First-principles data

an NbOI2-type monolayer of NbOBr2, at +2% strain along the metal-oxygen chain axis with the other axis held, relaxed from a polar start | DFT (LDA) (remark: the same calculation in r2SCAN+rVV10 missed its lab check) | polar displacement of the metals along the metal-oxygen chain axis 0.125 Å
two-dimensional NbOF2 monolayer with the NbOI2-type lattice, optimized from a polar starting geometry | DFT (PBEsol) (remark: the same calculation in r2SCAN+rVV10 missed its lab check; another form is lower than the polar one) | polar displacement of the metals along the metal-oxygen chain axis 0.085 Å
1L NbOClBr (NbOI2 prototype) with alternating Cl and Br bridges and Cl-bridged metal dimers, optimized from a polar starting geometry | r2SCAN+rVV10 (remark: this method missed its lab check) | polar displacement of the metals along the metal-oxygen chain axis 0.115 Å
two-dimensional NbOCl2 monolayer with the NbOI2-type lattice, ε_biaxial = -2%, optimised from a polar initial guess | DFT (LDA) (remark: the same calculation in r2SCAN+rVV10 missed its lab check; it has no polar well) | polar displacement of the metals along the metal-oxygen chain axis 0.000 Å